ordered Ta0.5Nb0.5Al3 (space group C2/m), (010) slab, 7.7 Å thick / optB88-vdW / work function: 4.63 eV
In2AlP2Sb (space group Imm2) / DFT (PBE) (remark: doubtful: it includes the strain energy of another functional's geometry) / formation energy: -0.21 eV per atom
CuPt-ordered GaP0.5As0.5, (11-20) slab, 8.0 Å thick / DFT (PBE) / ionization potential: 5.04 eV
Au-Cu-Sn compound AuCuSn2 (space group Imm2), (010) slab, 5.3 Å thick / r2SCAN meta-GGA / work function: 4.47 eV
Fe (space group Fm-3m), (111) surface, 3.9 Å film / DFT (PBEsol) (remark: doubtful) / density of states within about 0.2 eV of the Fermi level: 1.940 states/eV per atom
scandium indium tin carbide Sc6InSnC2 (space group Fm-3m) / PET-OMat-S (machine-learned potential) / transverse speed of sound in a polycrystal: 4.155 km/s / elastic Debye temperature: 512.5 K
scheelite-type BaWO4 / DFT (PBE) / formation energy: -2.66 eV per atom [measured: formation enthalpy = -407 kcal/mol (298 K)]
ordered PbS0.5Se0.25Te0.25 (space group R3m), neutral S antisite on the Se site, 32-atom supercell at -2% (0001) epitaxial strain / DFT (PBE) / calculated widest gap near the Fermi level: 0.288 eV / calculated gap between filled and empty levels: 0.288 eV
zinc-blende CdTe (space group F-43m), V substituting for Cd, 1 in 16 / DFT (PBEsol) (remark: doubtful: the moment doesn't fit the electron count, so bands are partly filled on this k-mesh) / calculated widest gap near the Fermi level: 0.394 eV / calculated gap between filled and empty levels: 0.000 eV [measured: undoped CdTe (F-43m): band gap = 1.5 eV (bulk)]
ordered Sn0.75Ge0.25O2 (space group Immm), Bi replacing Sn (site 2 of 2), site fraction 1/6 / DFT (PBEsol) / lattice constant a: 6.355 Å / lattice constant b: 6.687 Å / lattice constant c: 6.714 Å / mean distance from the doped site to its 6 nearest neighbours: 2.166 Å / change in volume per atom: 3.280 %
CrSBr (space group Pmmn), two-dimensional crystal, 1-layer-thick film / DFT-LDA / electron affinity: 5.47 eV
TiPtS2Se2 (space group P-3m1), vanadium replacing Ti, site fraction 1/4 / rev-vdW-DF2 / density of states within about 0.4 eV of the Fermi level: 0.412 states/eV per atom / spin polarisation near the Fermi level: 34.52 % / net spin moment of the cell: 1.74 μB / largest spin moment on one atom: 1.481 μB